At the r2SCAN level, rhombohedral Sr$_{3}$W$_{2}$O$_{9}$ in R-3c shows a cell volume per atom of 13.3 Å³ per atom.
At the r2SCAN level, monoclinic La$_{2}$Co$_{2}$Ge$_{2}$C in C2/m shows a cell volume per atom of 18.4 Å³ per atom.
At the r2SCAN level, TlRu(HF2)F4 in P1 shows a cell volume per atom of 15.2 Å³ per atom.
According to r²SCAN+rVV10, Ba11Cd6Sb12 in C2/m has a cell volume per atom of 36.1 Å³ per atom.